Simulation summary

r2SCAN gives TaMnSi2 (Immm, No. 71) a rigidity modulus of 130 GPa, a Young's modulus of 320 GPa, a Poisson ratio of 0.23, a density of 9.13 g/cm^3, a bulk modulus B of 195 GPa and an A^U of 0.07.
r2SCAN predicts that Dy4Ni13C4 (Cmmm, No. 65) has a rigidity modulus of 70.1 GPa, a Young's modulus of 185 GPa, a Poisson ratio of 0.32, a density of 9.17 g/cm^3, a bulk modulus B of 174 GPa and an A^U of 0.20.
r2SCAN+rVV10 predicts that C12H12CoO6 (P21/c) has a rigidity modulus of 13.4 GPa, a Young's modulus of 35.2 GPa, a Poisson ratio of 0.31, a density of 1.79 g/cm^3, a bulk modulus B of 18.7 GPa and an A^U of 7.1.
r2SCAN predicts that TiWRh6 (P-6m2) has a rigidity modulus of 143 GPa, a Young's modulus of 366 GPa, a Poisson ratio of 0.28, a density of 12.6 g/cm^3, a bulk modulus B of 283 GPa and an A^U of 0.13.
r2SCAN predicts that NdCoGe (P4/nmm) has a rigidity modulus of 44.8 GPa, a Young's modulus of 112 GPa, a Poisson ratio of 0.25, a density of 7.58 g/cm^3, a bulk modulus B of 76.2 GPa and an A^U of 0.62.
r2SCAN gives Ti2Pd9Sn (P4/mmm, No. 123) a rigidity modulus of 82.1 GPa, a Young's modulus of 215 GPa, a Poisson ratio of 0.31, a density of 10.7 g/cm^3, a bulk modulus B of 186 GPa and an A^U of 0.30.
r2SCAN predicts that LaMnCuGe2 (I-4m2) has a rigidity modulus of 57.9 GPa, a Young's modulus of 143 GPa, a Poisson ratio of 0.24, a density of 7.06 g/cm^3, a bulk modulus B of 91.2 GPa and an A^U of 0.19.
r2SCAN gives Li2(OH)Cl (Pnma, No. 62) a rigidity modulus of 10.0 GPa, a Young's modulus of 26.3 GPa, a Poisson ratio of 0.31, a density of 1.50 g/cm^3, a bulk modulus B of 23.4 GPa and an A^U of 1.9.
r2SCAN predicts that Ti6NS2 (C2/m, No. 12) has a rigidity modulus of 86.7 GPa, a Young's modulus of 222 GPa, a Poisson ratio of 0.28, a density of 4.97 g/cm^3, a bulk modulus B of 163 GPa and an A^U of 1.2.
r2SCAN predicts that Ti4Pd15Au (P4/mmm, No. 123) has a rigidity modulus of 81.6 GPa, a Young's modulus of 214 GPa, a Poisson ratio of 0.31, a density of 11 g/cm^3, a bulk modulus B of 189 GPa and an A^U of 0.47.
r2SCAN predicts that Zr3Fe8Ga (P3m1, No. 156) has a rigidity modulus of 69.5 GPa, a Young's modulus of 178 GPa, a Poisson ratio of 0.28, a density of 7.60 g/cm^3, a bulk modulus B of 137 GPa and an A^U of 0.22.
r2SCAN predicts that V6FeCo (Pm-3, No. 200) has a rigidity modulus of 110 GPa, a Young's modulus of 280 GPa, a Poisson ratio of 0.27, a density of 7.05 g/cm^3, a bulk modulus B of 205 GPa and an A^U of 0.36.
r2SCAN+rVV10 predicts that CmBr2F (R3m, No. 160) has a rigidity modulus of 15.6 GPa, a Young's modulus of 40.3 GPa, a Poisson ratio of 0.29, a density of 7.01 g/cm^3, a bulk modulus B of 22.8 GPa and an A^U of 4.1.
r2SCAN predicts that YNiCuGe2 (I-4m2, No. 119) has a rigidity modulus of 57.5 GPa, a Young's modulus of 149 GPa, a Poisson ratio of 0.30, a density of 7.28 g/cm^3, a bulk modulus B of 121 GPa and an A^U of 0.19.
r2SCAN+U gives MnPO4·H2O (C2/c) a rigidity modulus of 40.3 GPa, a Young's modulus of 102 GPa, a Poisson ratio of 0.26, a density of 3.13 g/cm^3, a bulk modulus B of 64.6 GPa and an A^U of 0.94.
r2SCAN predicts that BaTi2O5 (Pnma, No. 62) has a rigidity modulus of 55.5 GPa, a Young's modulus of 142 GPa, a Poisson ratio of 0.28, a density of 4.72 g/cm^3, a bulk modulus B of 99.9 GPa and an A^U of 0.85. When BaTi2O5 (monoclinic, C2) is measured, the density is 5.2 g/cm³ (single crystal).
r2SCAN predicts that IrAu2Sn4 (C2/m, No. 12) has a rigidity modulus of 33.3 GPa, a Young's modulus of 89.4 GPa, a Poisson ratio of 0.34, a density of 11.1 g/cm^3, a bulk modulus B of 94.1 GPa and an A^U of 2.3.
r2SCAN+rVV10 predicts that Ba3ScP3 (P21/c, No. 14) has a rigidity modulus of 15.0 GPa, a Young's modulus of 40.0 GPa, a Poisson ratio of 0.33, a density of 3.99 g/cm^3, a bulk modulus B of 39.1 GPa and an A^U of 0.65.
r2SCAN+rVV10 gives Co2PdTe6 (P-31m, No. 162) a rigidity modulus of 24.1 GPa, a Young's modulus of 63.4 GPa, a Poisson ratio of 0.32, a density of 7.91 g/cm^3, a bulk modulus B of 51.7 GPa and an A^U of 1.5.
r2SCAN+rVV10 predicts that CsCr5Te8 (C2/m, No. 12) has a rigidity modulus of 22.6 GPa, a Young's modulus of 57.2 GPa, a Poisson ratio of 0.27, a density of 6.10 g/cm^3, a bulk modulus B of 40.2 GPa and an A^U of 0.31.
r2SCAN+rVV10 predicts that CaSeO4·2H2O (C2/c, No. 15) has a rigidity modulus of 17.4 GPa, a Young's modulus of 46.5 GPa, a Poisson ratio of 0.33, a density of 2.83 g/cm^3, a bulk modulus B of 45.0 GPa and an A^U of 1.4. Experiment gives CaSeO4·2H2O (C2/c) a density of 2.76 g/cm³ (288 to 298 K).
r2SCAN+rVV10 predicts that C28H30MnN6O8S2 (P-1, No. 2) has a rigidity modulus of 4.4 GPa, a Young's modulus of 12.0 GPa, a Poisson ratio of 0.36, a density of 1.53 g/cm^3, a bulk modulus B of 12.9 GPa and an A^U of 4.6.
r2SCAN gives Y10Al3Bi3 (P-62m, No. 189) a rigidity modulus of 42.5 GPa, a Young's modulus of 103 GPa, a Poisson ratio of 0.22, a density of 5.83 g/cm^3, a bulk modulus B of 60.2 GPa and an A^U of 0.05.
r2SCAN predicts that DyNi2B2C (I4/mmm, No. 139) has a rigidity modulus of 81.3 GPa, a Young's modulus of 214 GPa, a Poisson ratio of 0.32, a density of 8.11 g/cm^3, a bulk modulus B of 197 GPa and an A^U of 0.43. In the lab, DyNi2B2C (I4/mmm) shows a bulk modulus of 200 GPa.